First-principles data

Crystal  Space group  Theory  Result
Cs2Np2S5  Cmce, #64  r²SCAN+rVV10  mean Bader charge (Cs) 0.79 e; mean Bader charge (Np) 2.02 e; mean Bader charge (S) -1.12 e
zinc metagermanate  C2/c, #15  DFT (r2SCAN)  mean Bader charge (Zn) 1.41 e; mean Bader charge (Ge) 2.45 e; mean Bader charge (O) -1.29 e
SrZrP2  R-3m  DFT (r2SCAN)  mean Bader charge (Sr) 1.40 e; mean Bader charge (Zr) 1.93 e; mean Bader charge (P) -1.66 e
Mg2Au2Sn  P4/mbm, #127  DFT (r2SCAN)  mean Bader charge (Mg) 1.62 e; mean Bader charge (Au) -1.58 e; mean Bader charge (Sn) -0.08 e
C14H10S5  P-1, #2  r²SCAN+rVV10  mean Bader charge (C) -0.11 e; mean Bader charge (H) 0.05 e; mean Bader charge (S) 0.20 e
TlHgAuS2  P2/c, #13  r²SCAN+rVV10  mean Bader charge (Tl) 0.64 e; mean Bader charge (Hg) 0.55 e; mean Bader charge (Au) 0.02 e; mean Bader charge (S) -0.60 e
Sr2ZnAs  Amm2, #38  r²SCAN+rVV10  mean Bader charge (Sr) 1.32 e; mean Bader charge (Zn) -0.93 e; mean Bader charge (As) -1.72 e
IrPd2Pt  P4mm, #99  DFT (r2SCAN)  mean Bader charge (Ir) 0.08 e; mean Bader charge (Pd) 0.01 e; mean Bader charge (Pt) -0.11 e